Computed values

triclinic Sc$_3$Ge$_6$SbTe$_{12}$ (space group P$\bar{1}$) by DD-RSH-CAM with spin-orbit coupling → theoretical lowest direct band-to-band transition energy minus band gap in DD-RSH-CAM 0.05 eV
tetragonal MgP$_2$ (space group P4$_1$2$_1$2) by DD-RSH-CAM → theoretical lowest direct band-to-band transition energy minus band gap in DD-RSH-CAM 0.08 eV
LiGeSeS (space group P-1) by DD-RSH-CAM with spin-orbit coupling → theoretical lowest direct band-to-band transition energy minus band gap in DD-RSH-CAM 0.00 eV
tetragonal Na$_2$Be$_5$O$_6$ (space group P$\bar{4}$m2) by DD-RSH-CAM → theoretical lowest direct band-to-band transition energy minus band gap in DD-RSH-CAM 0.00 eV
monoclinic ZnSc$_3$Ga$_5$TiO$_{15}$ (space group C2/m) by DD-RSH-CAM with spin-orbit coupling → theoretical lowest direct band-to-band transition energy minus band gap in DD-RSH-CAM 0.00 eV
trigonal YCuTe$_2$ (space group P3m1) by DD-RSH-CAM with spin-orbit coupling → theoretical lowest direct band-to-band transition energy minus band gap in DD-RSH-CAM 1.02 eV
h-MgO (space group P6$_3$/mmc) by DD-RSH-CAM → theoretical lowest direct band-to-band transition energy minus band gap in DD-RSH-CAM 0.00 eV
tetragonal AgCuCdSiSe$_4$ (space group I$\bar{4}$) by DD-RSH-CAM with spin-orbit coupling → theoretical lowest direct band-to-band transition energy minus band gap in DD-RSH-CAM 0.00 eV
triclinic SnV$_4$O$_{12}$ (space group P$\bar{1}$) by DD-RSH-CAM with spin-orbit coupling → theoretical lowest direct band-to-band transition energy minus band gap in DD-RSH-CAM 0.01 eV
orthorhombic MgCd$_2$Se$_2$S (space group Cmc2$_1$) by DD-RSH-CAM with spin-orbit coupling → theoretical lowest direct band-to-band transition energy minus band gap in DD-RSH-CAM 0.00 eV
monoclinic Ca$_6$Dy$_4$As$_6$S$_3$ (space group C2/m) by DD-RSH-CAM (remark: 4f levels left out) → theoretical lowest direct band-to-band transition energy minus band gap in DD-RSH-CAM 0.10 eV
defect chalcopyrite CdIn2Se4 (space group I-4) by DD-RSH-CAM with spin-orbit coupling → theoretical lowest direct band-to-band transition energy minus band gap in DD-RSH-CAM 0.00 eV
monoclinic Be$_2$GaGeSiN$_5$ (space group P2$_1$) by DD-RSH-CAM with spin-orbit coupling → theoretical lowest direct band-to-band transition energy minus band gap in DD-RSH-CAM 0.00 eV
orthorhombic KCuHfS$_3$ (space group Cmcm) by DD-RSH-CAM with spin-orbit coupling → theoretical lowest direct band-to-band transition energy minus band gap in DD-RSH-CAM 0.07 eV
monoclinic Sr$_3$LaAlNb$_4$SiO$_{14}$ (space group P2$_1$) by DD-RSH-CAM with spin-orbit coupling → theoretical lowest direct band-to-band transition energy minus band gap in DD-RSH-CAM 0.08 eV
SrCaHf2O6 (space group Pmc21) by DD-RSH-CAM with spin-orbit coupling → theoretical lowest direct band-to-band transition energy minus band gap in DD-RSH-CAM 0.00 eV
tetragonal ordered HgSn$_{0.5}$Si$_{0.5}$P$_2$ (space group I$\bar{4}$) by DD-RSH-CAM with spin-orbit coupling → theoretical lowest direct band-to-band transition energy minus band gap in DD-RSH-CAM 0.00 eV
Sr3MgCdAs2Se2 (space group R3m) by DD-RSH-CAM with spin-orbit coupling → theoretical lowest direct band-to-band transition energy minus band gap in DD-RSH-CAM 0.03 eV
cubic Cs$_2$CaCdCl$_6$ (space group Fm$\bar{3}$m) by DD-RSH-CAM with spin-orbit coupling → theoretical lowest direct band-to-band transition energy minus band gap in DD-RSH-CAM 0.00 eV
NaTiS4 (space group C2/c) by DD-RSH-CAM → theoretical lowest direct band-to-band transition energy minus band gap in DD-RSH-CAM 0.15 eV
tetragonal LiBaSr$_2$CuSc$_2$O$_5$Te$_2$ (space group I$\bar{4}$m2) by DD-RSH-CAM with spin-orbit coupling → theoretical lowest direct band-to-band transition energy minus band gap in DD-RSH-CAM 0.10 eV
monoclinic BiTeO$_4$ (space group Cc) by DD-RSH-CAM with spin-orbit coupling → theoretical lowest direct band-to-band transition energy minus band gap in DD-RSH-CAM 0.11 eV
tetragonal HgBeF$_4$ (space group I4$_1$/amd) by DD-RSH-CAM with spin-orbit coupling → theoretical lowest direct band-to-band transition energy minus band gap in DD-RSH-CAM 0.03 eV
tetragonal CuAlTe$_2$ (space group P$\bar{4}$m2) by DD-RSH-CAM with spin-orbit coupling → theoretical lowest direct band-to-band transition energy minus band gap in DD-RSH-CAM 0.02 eV